Calculated properties

Mg₂La₃Au₃Sn (Amm2, No. 38), (010) facet, thickness t = 13.1 Å by r2SCAN meta-GGA -> ⟨d_NN⟩ 2.955 angstrom, geometric slab thickness excluding atomic radii 11.48 angstrom, minimum atomic pair distance r_min 2.798 angstrom